Calculated properties

BaPtAl6 (space group P4/mmm), neutral Pt interstitial, 32-atom cell, from the pure elements
functional: MACE-MPA-0 (machine-learned potential)
E_f: -1.03 eV

Nb4Al3 (space group Cmmm, orthorhombic)
functional: r2SCAN+SOC
N(E) within ~0.4 eV of EF: 0.755 states/eV per atom

CoC4N6 (space group Pnnm), Se substituting for N (next to 1 C), 1 in 24
functional: HSE06
ΔE_sub: 2.19 eV

Fr2SnI4(100) surface (space group I4/mmm, tetragonal), 15.3 Å thick film
functional: PBEsol
γ_surf: 0.05 J/m²